DFT results

## a-MgSiO3, reaction Mg-O + HF → Mg-F + H-O of one molecule with one Mg-O bond, at one 2.02 Å bond picked for a low product, with the attacked Mg bonded to 5 O, and the leaving O to 1 Si and 2 Mg at angles of 91° and 137° to the bond, in the product
r2SCAN+rVV10 results
remark: a learned potential made the glass; other bonds change too
Bader atomic charge Q of the attacked magnesium centre: 1.74 e
net atomic charge of the leaving O from Bader analysis: -1.53 e
Bader effective charge of the F atom originating from the molecule: -0.87 e
net atomic charge of the transferred H from Bader analysis: 0.67 e

## the aqueous cleavage of the Si-Cl bond of Si(OSiH3)3-Cl (a cluster model of SiO2 with leftover Cl) by HF, 3 further explicit waters, etchant at 1 mol/L, direct path with no adduct
r2SCAN-D4/SMD//B3LYP-D4 results
remark: this method missed its lab check
Gibbs free energy of the reactant complex relative to the separated reactants at 25 °C: 35.5 kJ mol⁻¹
Gibbs energy of activation Δ‡G at 25 °C referenced to the separated reactants (Si–F bond making, Si–Cl bond breaking, hydrogen transfer): 49.9 kJ mol⁻¹
ΔG_PC relative to isolated reactants (T = 25 °C): -21.8 kJ mol⁻¹

## cubic diamond (carbon), point defect Hg_C, ground-state structure at each charge state q
DD-r2SCAN results
triply degenerate eigenvalue of the elastic dipole tensor (q = +1, E_F = E_v, > 0 for dilatation of the crystal): 48.2 eV

## the gas-phase ion-pair formation e⁻ + GeF4(NMe3) → GeF4⁻ + NMe3⁺ + e⁻
PBE0-D3(BJ)//ωB97X-D3(BJ) results
remark: not checked against measurements
0 K thermochemical threshold energy: 6.99 eV

## elementary step Rh(CH2CHCH2)(CH2CHCH)* + * → Rh(CH2CHCH2)* + CH2CHCH* on Rh(211)
rev-vdW-DF2 results
remark: this method missed its lab check; the saddle has no imaginary mode on a rigid slab
activation energy from the adsorbed reactant: 0.25 eV

## amorphous Al2O3 surface with an OH density of 7.2 nm⁻², full inhibitor layer of aniline (bound by aniline + OH* → C6H6N* + H2O), supercell area 1.11 nm², surface density 4.5 molecules per nm²
rev-vdW-DF2//r2SCAN+rVV10 results
remark: r2SCAN+rVV10 missed its lab check on layers' densities and losses; one patch of a glass that a learned potential made; the full layer is unfavourable at 200 °C and 100 Pa; the slab has a lower form
mean ΔE_r per molecule: 0.35 eV
re-adsorption reaction energy of the least strongly bound molecule: 0.44 eV

## single gas-phase pair of neutral Sr atoms, lowest electronic state found, head-on collision, vs. center-of-mass energy
scalar-relativistic MP2 results
remark: not checked against measurements
minimum interatomic separation R_min in a collision at 1000 eV: 0.637 Å

## CH2C(C)CH on N-terminated ε-TaN(10-11)
optB88-vdW//rev-vdW-DF2 results
remark: the same calculation in rev-vdW-DF2 missed its lab check
formation energy with CH4(g) and H2(g) as reference states: 3.97 eV

## amorphous InGaZnO4, O atom (bonded to 1 In, 1 Ga and 2 Zn; 3.11 Å from the defect) at interstitial H (charge +1; as a hydroxyl; nearest metals Ga at 2.4 Å, Zn at 2.5 Å, In at 2.7 Å, Ga at 2.8 Å and In at 3.1 Å)
r2SCAN meta-GGA results
remark: not checked against measurements; a learned potential made the glass; without the cell's charged background, about 0.2 eV higher per unit of positive charge; with the core hole its sign may differ
O 1s binding energy shift in the initial-state approximation, relative to the O mean in the pristine film: -0.09 eV
initial-state contribution to the O 1s binding energy shift, referenced to the same atom with no defect present: 0.09 eV

## amorphous oxide with a metal composition of In:Ga:Zn = 1:3:6, Ga atom (with a share of the trapped electrons; neighbours O at 1.86, 1.89 and 1.97 Å; nearest metal Ga at 2.58 Å; 1.31 Å from the defect) at an O vacancy (charge 0; the missing O was bonded to 2 Ga and 1 Zn; nearest metals Ga at 1.3 Å, Ga at 1.3 Å, Zn at 3.0 Å, Zn at 3.0 Å and Zn at 3.5 Å)
r2SCAN meta-GGA results
remark: such values missed their lab check; a learned potential made the glass; includes a lasting rearrangement of the glass
⁷¹Ga quadrupole coupling constant (C_Q): 17.6 MHz
EFG asymmetry parameter η: 0.48

## gaseous [Zn(OMe)2]2
PBE0-D3(BJ) results
r_min(Zn–O), centre to ligand: 1.784 Å
max. Zn-O bond length (central atom to ligand): 1.932 Å
intrinsic atomic orbital partial charge on the central zinc: 1.48 e
Q_Bader of the central Zn: 1.30 e
distance between the two central atoms: 2.908 Å

## SiH2I2/NiSi(111) with mixed Ni/Si termination
RPBE//rev-vdW-DF2 results
remark: the same calculation in rev-vdW-DF2 missed its lab check; some starts fell apart, so it may be short-lived
adsorption energy E_ads (negative = bound): 0.23 eV
E_form (ref. HI(g), SiH4(g), H2(g)): -1.00 eV

## Si(100)-(2×1), with one F on each dimer atom, etch step (*Si)SiF3 + *Si-F → *Si + *Si + SiF4(g) (SiF4 leaving, with a neighbour's F; once the site has reacted with 2 F2), 1.18 nm² cell
rev-vdW-DF2//r2SCAN+rVV10 results
remark: not checked against measurements
reaction energy with the products still adsorbed: 0.28 eV

## rutile TiO2 with 1 Ge for Ti in 8 formula units, (110) film at +2% biaxial strain, space group C2/m, the ideal rutile cell's axes a ≤ b, single domain at 0 K and fixed strain
r2SCAN+rVV10 with PBEsol's Born charges and ε∞ results
remark: this method missed its lab check; functionals disagree on whether it's polar; for one orientation of the dopants; the soft mode is very sensitive to the pseudopotentials; undoped rutile TiO2 comes out much too soft
out-of-plane dielectric constant between fields of ±1 MV/cm: 117
field-induced polarization perpendicular to the film at 1 MV/cm: 10.31 μC/cm²
energy stored per unit volume at a through-thickness field of 1 MV/cm: 4.89 J/cm³

## ruthenium (Ru) (space group P63/mmc, hexagonal), step along [1-210] (that of faces tilted towards (10-10)) on the (10-11) surface, (40-43) vicinal slab, no reconstruction, step height 1 layer, terrace width 18.2 Å, short first interlayer spacing on the terrace, lowest-energy step-edge termination (PBEsol), minimum coordination number 8 at Ru
DFT (PBEsol) results
remark: the same calculation in r2SCAN+rVV10 missed its lab check; depends on the convention for the terraces' area, here their perpendicular projection
step formation energy E_step per unit cell along the step: 296 meV
E_step per unit length: 110.3 meV/Å

## gallium nitride (GaN), point defect Ti_i, charge +1, spin 3/2, about C3v symmetry, nucleus: Ti with 6 N at 2.18 to 2.38 Å and 6 Ga at 2.34 to 2.56 Å, part of the defect and with the most spin
DD-PBE0 on HSE06 geometries results
remark: the ground state is unsure
spin density integrated over the atom's Voronoi cell: 1.907 electrons